With HSE, we obtain for RhGe2 in Fm-3m a bulk modulus of 144 GPa.

Calculations on TiIrPtAu in No. 47 with HSE (remark: without LO-TO splitting) yield a top optical phonon of 200 cm⁻¹.

Calculations on InGaN2 in P-4m2 (-1% biaxial strain in the (100) plane) with PET-OMat-S (machine-learned potential) yield an energy relative to the unstrained cell of 2.573 meV/atom and a mean in-plane stress, positive in tension of -3.019 GPa.

Calculations on lutetium fluoride in No. 221 (started as Pm-3m) with WC yield a calculated band gap of 6.38 eV.

With HSE06+D3, we obtain for HfSnS4 in P3m1 (+3% uniaxial strain along [1-100]) a volume of 23.6 Å³ per atom.

Calculations on platinum monoboride in No. 63 with r²SCAN yield a lowest optical phonon at the zone centre (negative if imaginary) of -122.0 cm⁻¹.

With r²SCAN, we obtain for ZnCuIr4Sn4 in C2/m a density of states within about 0.4 eV of the Fermi level of 0.424 states/eV per atom, a highest zone-centre vibration of the computed cell of 210.2 cm⁻¹ and an energy of mixing from ZnIr2Sn2 and CuIr2Sn2 in the P-3m1 structure of -1.846 meV/atom.

Calculations on TiMoSi in Fmmm with r2SCAN+SOC yield a density of states within about 0.2 eV of the Fermi level of 0.784 states/eV per atom.